DFT results

We ran r2SCAN+rVV10 on cubic VN(100) grown on fcc Al(100) and found that its work of separation per unit area is 1.76 J/m^2, its shortest nearest-neighbor distance across the interface is 1.98 Å and its work function difference (VN minus Al) is -0.610 eV.
When C15 YNi2(111) grown on rhombohedral PdCoO2(0001) is calculated with r2SCAN+rVV10, the work of separation per unit area is 5.14 J/m^2, the shortest nearest-neighbor distance across the interface is 2.18 Å and the work function difference (YNi2 minus PdCoO2) is -4.12 eV.
When Pnma SrCO3(101) on R-3c Ga2O3(01-12), fit 2 is calculated with r2SCAN+rVV10, the work of separation per unit area is 1.12 J/m^2, the shortest nearest-neighbor distance across the interface is 2.00 Å and the interfacial dipole is -1.77 eV.
We ran r2SCAN+rVV10 on tetragonal Ta4N5(001) grown on cubic TiN(100) and found that its work of separation per unit area is 3.54 J/m^2, its shortest nearest-neighbor distance across the interface is 2.13 Å and its work function difference (Ta4N5 minus TiN) is -0.0774 eV.
We ran r2SCAN+rVV10 on orthorhombic ScAlN2(010) [wurtzite (10-10)] grown on cubic Ge(111), lattice match 3 and found that its work of separation per unit area is 1.65 J/m^2, its shortest nearest-neighbor distance across the interface is 1.98 Å and its interfacial dipole is -2.65 eV.
We ran r2SCAN+rVV10 on trigonal CaMg2Bi2(0001) grown on hexagonal BaAgSb(11-20), lattice match 2 and found that its work of separation per unit area is 0.933 J/m^2, its shortest nearest-neighbor distance across the interface is 2.80 Å and its interfacial dipole is -0.00529 eV.
We ran r2SCAN+rVV10 on fcc Al(100) grown on half-Heusler TmNiSb(100) (remark: this method failed a lab check: work of separation) and found that its work of separation per unit area is 2.34 J/m^2.
When fcc Pt(111) grown on tetragonal Ta3B2(110) is calculated with r2SCAN+rVV10, the work of separation per unit area is 6.39 J/m^2, the shortest nearest-neighbor distance across the interface is 2.60 Å and the work function difference (Pt minus Ta3B2) is 0.794 eV.
When hexagonal Co(0001) grown on tetragonal Ba2Nb5O9(001) is calculated with r2SCAN+rVV10, the work of separation per unit area is 1.44 J/m^2, the shortest nearest-neighbor distance across the interface is 2.49 Å and the work function difference (Co minus Ba2Nb5O9) is 2.03 eV.
We ran r2SCAN+rVV10 on orthorhombic ScGe2(001) grown on fcc Cu(100), lattice match 2 and found that its work of separation per unit area is 2.53 J/m^2, its shortest nearest-neighbor distance across the interface is 2.32 Å and its work function difference (ScGe2 minus Cu) is -0.531 eV.
We ran r2SCAN+rVV10 on fcc Al(110) grown on tetragonal ZnSiAs2(110) (remark: this method failed a lab check: work of separation) and found that its work of separation per unit area is 1.17 J/m^2.
When tetragonal ZnF2(110) grown on orthorhombic Rb2S5(001) is calculated with r2SCAN+rVV10, the work of separation per unit area is 0.658 J/m^2, the shortest nearest-neighbor distance across the interface is 2.43 Å and the interfacial dipole is 2.17 eV.
We ran r2SCAN+rVV10 on cubic ZnSe(100) grown on tetragonal Hg2GeSe4(001) and found that its work of separation per unit area is 0.836 J/m^2, its shortest nearest-neighbor distance across the interface is 2.49 Å and its interfacial dipole is 0.650 eV.
When hexagonal Mg(0001) grown on orthorhombic Zr2Se(010) is calculated with r2SCAN+rVV10, the work of separation per unit area is 1.60 J/m^2, the shortest nearest-neighbor distance across the interface is 2.57 Å and the work function difference (Mg minus Zr2Se) is 0.161 eV.
When hexagonal WSe2(0001) grown on c-BN(110) is calculated with r2SCAN+rVV10, the work of separation per unit area is 0.341 J/m^2, the shortest nearest-neighbor distance across the interface is 3.27 Å and the interfacial dipole is 0.0914 eV.
When rhombohedral B6As(10-11) grown on cubic Cu3TaS4(110) is calculated with r2SCAN+rVV10, the work of separation per unit area is 1.68 J/m^2, the shortest nearest-neighbor distance across the interface is 1.93 Å and the interfacial dipole is 1.56 eV.